{"formula": "interstitial H near the interface of amorphous Y2O3 on amorphous SiO2", "case": "2.0 Å into the amorphous SiO2 from interface 1, bonded to 1 O at charge +1, bonded to 1 Si at charge -1", "xc": "HSE06", "remark": "one site in one model; the H stays a proton, with its electrons on the stack's own atoms; this method missed its lab check", "A_iso(89Y) of the atom with the highest spin population, q = 0 [MHz]": -80.4}